First-principles data

NaFe4N4 (space group I4/m), (110) surface
functional: r²SCAN
work function φ: 2.81 eV